crystal & system & method & remark & ω_harm (intensity-weighted mean) [cm^-1] \\
\hline
α-cristobalite SiO2(101) slab bearing 4.9 single silanols (≡Si-OH) per square nanometer of surface & band of the antisymmetric C-H stretch of CH3 bonded to N (the lower in wavenumber of 2 such; 6 modes per cell) at the reacting site after the step Hf-O-H* + Hf(NMe2)4 → Hf-O-Hf(NMe2)3* + HNMe2 (earlier: HfCl4 binds at O-H and loses Cl as HCl, then H2O replaces the grafted group's Cl with OH, releasing HCl (three times)), cell covering 1.6 square nanometres & rev-vdW-DF2 & such values missed their lab check in r2SCAN+rVV10; the product may have lower forms & 2897 \\